Computed values

dimorphite (As₄S₃) (space group Pnma), (001) in-plane biaxial strain of -1% | LDA (remark: doubtful: the cell may not be fully relaxed) | theoretical lowest direct band-gap energy E_dir 1.986 eV
rhombohedral AgCoO₂ (space group R3̄m) | LDA (remark: doubtful: it includes the strain energy of another functional's geometry) | formation energy per atom -0.88 eV atom⁻¹
cubic RbKZnTe (space group F4̄3m) | HSE06 | theoretical lowest direct band-gap energy E_dir 2.280 eV | mh* (harmonic average over directions) 0.556 m_0 | Voigt–Reuss–Hill shear modulus 8.34 GPa | aggregate Young's modulus Y (VRH) 20.83 GPa | C11 21.80 GPa | C12 9.82 GPa
HfWSe4 (space group P2/m) | rVV10 | density of states N(E) averaged over approximately EF ± 0.2 eV 0.567 states/eV per atom